Computed values

Calculations on CaGa3Al4 in No. 123 with r2SCAN meta-GGA yield an enthalpy of formation of -0.20 eV atom⁻¹.
With r2SCAN meta-GGA, we obtain for Y6Pd5Pt in No. 65 an enthalpy of formation of -0.96 eV atom⁻¹.
Calculations on MgCuAl3 in P21/m with r2SCAN meta-GGA yield an enthalpy of formation of -0.08 eV atom⁻¹.
With r2SCAN meta-GGA, we obtain for Sr2Au3AlSn4 in P-4m2 an enthalpy of formation of -0.54 eV atom⁻¹.
With r2SCAN meta-GGA, we obtain for RhPt5 in No. 12 an enthalpy of formation of -0.01 eV atom⁻¹.
With r²SCAN+rVV10, we obtain for K2HgSnTe2Se2 in No. 42 an enthalpy of formation of -0.77 eV atom⁻¹.
With r2SCAN meta-GGA, we obtain for RhPdAuBi in No. 216 an enthalpy of formation of -0.04 eV atom⁻¹.
With r²SCAN+rVV10, we obtain for C12H20CuN12Na2O18 in P-1 an enthalpy of formation of -0.86 eV atom⁻¹.
With r²SCAN+rVV10, we obtain for K4SnSiSe6 in P1 an enthalpy of formation of -1.08 eV atom⁻¹.
With r2SCAN meta-GGA, we obtain for Ca2Ni3PtSi4 in No. 115 an enthalpy of formation of -0.73 eV atom⁻¹.
Calculations on BaAg6Au6 in Immm with r2SCAN meta-GGA yield an enthalpy of formation of -0.22 eV atom⁻¹.
Calculations on C16H12N2O6Zn in P-1 with r²SCAN+rVV10 yield an enthalpy of formation of -0.34 eV atom⁻¹.
With r2SCAN meta-GGA, we obtain for Zr5Sb4 in P63/mcm an enthalpy of formation of -0.78 eV atom⁻¹.
With r2SCAN meta-GGA, we obtain for La2HfZrP4 in No. 10 an enthalpy of formation of -1.63 eV atom⁻¹.
With r²SCAN+rVV10, we obtain for Na2Li2TiSe4 in No. 121 an enthalpy of formation of -1.33 eV atom⁻¹.
Calculations on YMo3B7 in No. 62 with r2SCAN meta-GGA yield an enthalpy of formation of -0.59 eV atom⁻¹.